Simulation summary

compound, symmetry, system, method, result
trigonal Sc3AgIn2, "P-3m1, #164", "(10-10)-oriented surface, 12.8 Å film", r2SCAN+rVV10, surface formation energy 1.4 J m-2
Ca2NiWO6, P21/c, -, HSE06, magnetic moment per atom 0.2 μB/atom